Calculations on a Hf atom (in Cl3Hf; bonded to 3 Cl, and to 3 O of the surface) of reacted HfCl4 (split into Cl3Hf (on Hf and O) and Cl (on Hf)) on hydroxyl-covered monoclinic HfO2(-111) with OH densities of 2.3 nm⁻² (terminal) and 2.3 nm⁻² (bridging) (adsorption density 0.76 nm⁻²) with r2SCAN on r2SCAN+rVV10 geometries (remark: other products may be lower) yield a ground-state Bader charge of Hf of 2.49 e, a net Bader charge of the core-ionized hafnium atom, core-hole charge included of 2.55 e and a Bader electron gain ΔN of the adsorbate in response to core ionization (overestimates the transferred charge) of 0.47.